Calculations on CrVO4-type VPO4 (Cmcm) with r²SCAN+U yield a formation energy from the elements of -2.57 eV/atom.

With HSE06, we obtain for WSrO4 (P21/c) a theoretical smallest valence-to-conduction band separation at the same k-point of 5.44 eV.

With HSE06+D3, we obtain for ZnCu2GeTe3Se (Cm) a theoretical band gap Eg of 0.51 eV.

Calculations on CaO2 (I4/mmm) with r2SCAN yield a theoretical band gap Eg of 3.63 eV.